Calculated properties

Compound & Case & Functional & Remark & Result \\
\hline
amorphous In-Ga-Zn oxide (In:Ga:Zn = 3:2:1) & In atom (bonded to 5 O; 3.85 Å from the defect) at an O vacancy (charge 0; the missing O was bonded to 2 In, 1 Ga and 1 Zn; nearest metals Ga at 1.5 Å, In at 2.1 Å, In at 2.6 Å, Zn at 2.9 Å and Zn at 3.0 Å) & r²SCAN & such values missed their lab check, which had only other elements; a learned potential made the glass & indium-115 quadrupolar coupling C_Q 189 MHz; electric-field-gradient (EFG) asymmetry η 0.70 \\
a-InGaO (In:Ga = 3:1) & In atom (bonded to 5 O and 1 H; to 6 O without the defect; 2.09 Å from the defect) at interstitial H (charge -1; as H on metal; nearest metals In at 1.7 Å, In at 2.1 Å, In at 2.9 Å, Ga at 3.0 Å and In at 3.6 Å) & HSE06 on r2SCAN geometries & such values missed their lab check, which had only other elements; a learned potential made the glass; usually not the lowest form at this charge; includes a lasting rearrangement of the glass & indium-115 quadrupolar coupling C_Q 203 MHz \\
amorphous oxide with a metal composition of In:Ga:Zn = 1:4:1 & In atom (bonded to 5 O; 3.37 Å from the defect) at interstitial H (charge -1; as H on metal; nearest metals Ga at 1.6 Å, Zn at 2.7 Å, Ga at 3.1 Å, Ga at 3.2 Å and Zn at 3.3 Å) & HSE06 on r2SCAN geometries & such values missed their lab check, which had only other elements; a learned potential made the glass; usually not the lowest form at this charge & indium-115 quadrupolar coupling C_Q 247 MHz \\
amorphous form of In$_2$O$_3$ & In atom (bonded to 6 O; 3.41 Å from the defect) at interstitial H (charge -1; as H on metal; nearest metals In at 1.9 Å, In at 2.1 Å, In at 2.9 Å, In at 3.3 Å and In at 3.4 Å) & HSE06 on r2SCAN geometries & such values missed their lab check, which had only other elements; a learned potential made the glass; usually not the lowest form at this charge; the sign means little, as η is near 1 & indium-115 quadrupolar coupling C_Q -135 MHz \\
a-InZnO (In:Zn = 5:1) & In atom (bonded to 5 O; to 6 O without the defect; 3.04 Å from the defect) at interstitial H (charge +1; as a hydroxyl; nearest metals Zn at 2.4 Å, In at 2.6 Å, In at 2.7 Å, In at 2.8 Å and Zn at 2.8 Å) & r²SCAN & such values missed their lab check, which had only other elements; a learned potential made the glass & indium-115 quadrupolar coupling C_Q 250 MHz; electric-field-gradient (EFG) asymmetry η 0.50 \\
amorphous oxide with a metal composition of In:Ga:Zn = 2:1:1 & In atom (bonded to 7 O; 3.67 Å from the defect) at interstitial H (charge -1; as H on metal; nearest metals In at 1.8 Å, In at 1.9 Å, Zn at 2.7 Å, Zn at 3.0 Å and In at 3.2 Å) & LAK on r2SCAN geometries & such values missed their lab check, which had only other elements; a learned potential made the glass; usually not the lowest form at this charge & indium-115 quadrupolar coupling C_Q 238 MHz \\
a-InZnO (In:Zn = 1:2) & In atom (bonded to 4 O; to 5 O without the defect; 3.53 Å from the defect) at interstitial H (charge +1; as a hydroxyl; nearest metals Zn at 2.3 Å, In at 2.5 Å, In at 2.6 Å, In at 2.8 Å and In at 2.9 Å) & HSE06 on r2SCAN geometries & such values missed their lab check, which had only other elements; a learned potential made the glass & indium-115 quadrupolar coupling C_Q -163 MHz \\
amorphous In-Zn oxide (In:Zn = 1:1) & In atom (bonded to 6 O; 2.56 Å from the defect) at interstitial H (charge +1; as a hydroxyl; nearest metals In at 2.6 Å, In at 2.6 Å, In at 2.8 Å, Zn at 2.9 Å and Zn at 3.1 Å) & LAK on r2SCAN geometries & such values missed their lab check, which had only other elements; a learned potential made the glass & indium-115 quadrupolar coupling C_Q -235 MHz \\
amorphous oxide with a metal composition of In:Ga:Zn = 1:2:1 & In atom (with a share of the trapped electrons; neighbours O at 2.04, 2.17 and 2.20 Å; nearest metal Ga at 2.85 Å; 1.79 Å from the defect) at an O vacancy (charge 0; the missing O was bonded to 1 In, 1 Ga and 1 Zn; nearest metals Ga at 1.7 Å, In at 1.8 Å, Zn at 1.9 Å, Ga at 3.7 Å and In at 4.0 Å) & HSE06 on r2SCAN geometries & such values missed their lab check, which had only other elements; a learned potential made the glass; the sign means little, as η is near 1 & indium-115 quadrupolar coupling C_Q -357 MHz; electric-field-gradient (EFG) asymmetry η 0.87 \\
amorphous oxide with a metal composition of In:Ga:Zn = 3:1:1 & In atom (bonded to 5 O at 2.02 to 2.31 Å), defect-free quenched configuration #7 & r2SCAN with semicore states & such values missed their lab check, which had only other elements; a learned potential made the glass & indium-115 quadrupolar coupling C_Q 280 MHz \\
amorphous oxide with a metal composition of In:Ga:Zn = 1:1:2 & In atom (with a share of the trapped electrons; neighbours O at 2.17, 2.19, 2.25, 2.43 and 2.57 Å; nearest metal Zn at 2.69 Å; 1.89 Å from the defect) at an O vacancy (charge 0; the missing O was bonded to 2 In and 2 Zn; nearest metals Zn at 1.6 Å, In at 1.9 Å, In at 2.4 Å, Zn at 2.6 Å and Ga at 3.3 Å) & r²SCAN & such values missed their lab check, which had only other elements; a learned potential made the glass & indium-115 quadrupolar coupling C_Q -132 MHz; electric-field-gradient (EFG) asymmetry η 0.73 \\
a-InGaO (In:Ga = 1:5) & In atom (bonded to 5 O and 1 H; to 6 O without the defect; 2.16 Å from the defect) at an O vacancy holding one H (charge +1; as H on metal; the missing O was bonded to 1 In and 2 Ga; nearest metals Ga at 1.9 Å, Ga at 2.1 Å, In at 2.2 Å, Ga at 3.6 Å and Ga at 3.6 Å) & HSE06 on r2SCAN geometries & such values missed their lab check, which had only other elements; a learned potential made the glass; the sign means little, as η is near 1 & indium-115 quadrupolar coupling C_Q -145 MHz \\
a-InGaO (In:Ga = 2:1) & In atom (bonded to 6 O at 2.15 to 2.34 Å), defect-free quenched configuration #5 & r2SCAN with semicore states & such values missed their lab check, which had only other elements; a learned potential made the glass; the sign means little, as η is near 1 & indium-115 quadrupolar coupling C_Q 167 MHz \\
amorphous In-Ga-Zn oxide (In:Ga:Zn = 2:1:3) & In atom (with a share of the trapped electrons; neighbours O at 2.16, 2.20, 2.25 and 2.29 Å; nearest metal Ga at 2.70 Å; 5.56 Å from the defect) at an O vacancy holding one H (charge -1; as H on metal; the missing O was bonded to 2 In, 1 Ga and 1 Zn; nearest metals In at 2.0 Å, In at 2.2 Å, Zn at 2.5 Å, Ga at 3.0 Å and Zn at 3.1 Å) & HSE06 on r2SCAN geometries & such values missed their lab check, which had only other elements; a learned potential made the glass; metals trap two of the electrons, and in HSE06 such forms are almost never as stable as charge +1; the sign means little, as η is near 1 & indium-115 quadrupolar coupling C_Q 251 MHz; electric-field-gradient (EFG) asymmetry η 0.99 \\
a-InGaO (In:Ga = 1:2) & In atom (bonded to 5 O; 3.59 Å from the defect) at an O vacancy (charge +2; the missing O was bonded to 2 Ga; nearest metals Ga at 2.2 Å, Ga at 2.7 Å, Ga at 2.9 Å, In at 3.4 Å and In at 3.5 Å) & HSE06 on r2SCAN geometries & such values missed their lab check, which had only other elements; a learned potential made the glass; the sign means little, as η is near 1 & indium-115 quadrupolar coupling C_Q 215 MHz \\
amorphous oxide with a metal composition of In:Ga:Zn = 5:1:6 & In atom (bonded to 6 O at 2.10 to 2.27 Å), defect-free quenched configuration #6 & r2SCAN with semicore states & such values missed their lab check, which had only other elements; a learned potential made the glass & indium-115 quadrupolar coupling C_Q -72 MHz \\
amorphous oxide with a metal composition of In:Ga:Zn = 4:1:1 & In atom (bonded to 6 O and 1 H; to 7 O without the defect; 2.06 Å from the defect) at an O vacancy holding two H (charge 0; as two H on metals; the missing O was bonded to 3 In and 1 Zn; nearest metals In at 2.2 Å, Zn at 2.2 Å, In at 2.3 Å, In at 2.5 Å and Ga at 3.2 Å) & r²SCAN & such values missed their lab check, which had only other elements; a learned potential made the glass; the sign means little, as η is near 1 & indium-115 quadrupolar coupling C_Q -178 MHz; electric-field-gradient (EFG) asymmetry η 0.97 \\
amorphous oxide with a metal composition of In:Ga:Zn = 3:1:2 & In atom (bonded to 6 O; 3.93 Å from the defect) (the lower in coupling of 2 such) at an O vacancy with one H 2.8 Å away (charge -1; as H on metal; the missing O was bonded to 2 In, 1 Ga and 1 Zn; the metals nearest to the vacant site are In at 1.5 Å, In at 2.1 Å, Zn at 2.2 Å, Ga at 2.2 Å and Ga at 3.4 Å) & r²SCAN & such values missed their lab check, which had only other elements; a learned potential made the glass; metals trap two of the electrons, and in HSE06 such forms are almost never as stable as charge +1 & indium-115 quadrupolar coupling C_Q 237 MHz; electric-field-gradient (EFG) asymmetry η 0.42 \\
amorphous oxide with a metal composition of In:Ga:Zn = 5:1:3 & In atom (bonded to 6 O; 3.00 Å from the defect) at an O vacancy holding one H (charge -1; as H on metal; the missing O was bonded to 1 In, 1 Ga and 1 Zn; nearest metals Zn at 1.5 Å, In at 2.1 Å, Ga at 2.5 Å, Zn at 3.3 Å and Zn at 3.4 Å) & LAK on r2SCAN geometries & such values missed their lab check, which had only other elements; a learned potential made the glass; it may ionize in a larger cell; metals trap two of the electrons, and in HSE06 such forms are almost never as stable as charge +1; the sign means little, as η is near 1 & indium-115 quadrupolar coupling C_Q 107 MHz \\
amorphous In-Ga-Zn oxide (In:Ga:Zn = 1:1:4) & In atom (with a share of the trapped electrons; neighbours O at 2.08, 2.15, 2.24, 2.41 and 2.48 Å; nearest metal Ga at 2.58 Å; 1.77 Å from the defect) at an O vacancy with one H 4.2 Å away (charge -1; as H on metal; the missing O was bonded to 1 In and 3 Zn; the metals nearest to the vacant site are Ga at 1.5 Å, In at 1.8 Å, Zn at 2.5 Å, Zn at 2.6 Å and Zn at 3.3 Å) & HSE06 on r2SCAN geometries & such values missed their lab check, which had only other elements; a learned potential made the glass; metals trap two of the electrons, and in HSE06 such forms are almost never as stable as charge +1 & indium-115 quadrupolar coupling C_Q 353 MHz; electric-field-gradient (EFG) asymmetry η 0.85 \\
amorphous oxide with a metal composition of In:Ga:Zn = 10:1:1 & In atom (bonded to 5 O; 3.88 Å from the defect) at interstitial H (charge -1; as H on metal; nearest metals Zn at 1.8 Å, In at 1.9 Å, In at 2.9 Å, In at 3.3 Å and In at 3.4 Å) & r²SCAN & such values missed their lab check, which had only other elements; a learned potential made the glass; the structure isn't a minimum in HSE06; usually not the lowest form at this charge & indium-115 quadrupolar coupling C_Q 185 MHz; electric-field-gradient (EFG) asymmetry η 0.36 \\
a-InZnO (In:Zn = 2:1) & In atom (bonded to 4 O; 3.05 Å from the defect) at an O vacancy holding two H (charge +2; as one H on metal and a hydroxyl; the missing O was bonded to 4 In; nearest metals In at 1.9 Å, In at 2.0 Å, In at 2.4 Å, In at 2.6 Å and In at 3.3 Å) & LAK on r2SCAN geometries & such values missed their lab check, which had only other elements; a learned potential made the glass; includes a lasting rearrangement of the glass & indium-115 quadrupolar coupling C_Q -329 MHz \\
amorphous In-Ga-Zn oxide (In:Ga:Zn = 2:3:1) & In atom (bonded to 4 O and 1 H; to 6 O without the defect; 1.99 Å from the defect) at an O vacancy holding two H (charge 0; as two H on metals; the missing O was bonded to 2 In and 1 Ga; nearest metals Ga at 1.8 Å, In at 2.1 Å, In at 2.5 Å, Ga at 3.0 Å and Zn at 3.0 Å) & HSE06 on r2SCAN geometries & such values missed their lab check, which had only other elements; a learned potential made the glass & indium-115 quadrupolar coupling C_Q -135 MHz \\
amorphous In-Zn oxide (In:Zn = 1:3) & In atom (bonded to 5 O; 2.68 Å from the defect) at interstitial H (charge +1; as a hydroxyl; nearest metals Zn at 2.2 Å, Zn at 2.5 Å, In at 2.7 Å, In at 2.8 Å and Zn at 2.8 Å) & HSE06 on r2SCAN geometries & such values missed their lab check, which had only other elements; a learned potential made the glass & indium-115 quadrupolar coupling C_Q -242 MHz \\
amorphous In-Ga oxide (In:Ga = 1:1) & In atom (bonded to 6 O at 2.14 to 2.32 Å), defect-free, quenched sample 8 & LAK on r2SCAN geometries & such values missed their lab check, which had only other elements; a learned potential made the glass & indium-115 quadrupolar coupling C_Q 118 MHz \\
amorphous In-Ga-Zn oxide (In:Ga:Zn = 1:3:2) & In atom (with a share of the trapped electrons; neighbours O at 2.12, 2.14, 2.21 and 2.33 Å; nearest metal In at 2.91 Å; 1.77 Å from the defect) at an O vacancy (charge 0; the missing O was bonded to 2 In and 1 Ga; nearest metals In at 1.3 Å, In at 1.8 Å, Ga at 2.9 Å, Zn at 3.3 Å and Zn at 3.5 Å) & r²SCAN & such values missed their lab check, which had only other elements; a learned potential made the glass & indium-115 quadrupolar coupling C_Q -193 MHz; electric-field-gradient (EFG) asymmetry η 0.74 \\
amorphous oxide with a metal composition of In:Ga:Zn = 2:1:2 & In atom (bonded to 5 O; to 6 O without the defect; 3.95 Å from the defect) at an O vacancy holding one H (charge +1; as H on metal; the missing O was bonded to 2 Ga and 1 Zn; nearest metals Ga at 1.7 Å, Zn at 2.1 Å, Ga at 2.8 Å, Zn at 2.9 Å and In at 3.4 Å) & r²SCAN & such values missed their lab check, which had only other elements; a learned potential made the glass; includes a lasting rearrangement of the glass & indium-115 quadrupolar coupling C_Q 162 MHz; electric-field-gradient (EFG) asymmetry η 0.58 \\